1. cubic LiBa₄Ta₃O₁₂ (lithium barium tantalum oxide) [Im-3m]: mBJ m_e* 0.94 mₑ
2. triclinic C₇H₅N₃S₆ [P-1]: rVV10 (remark: doubtful) m_e* 2.18 mₑ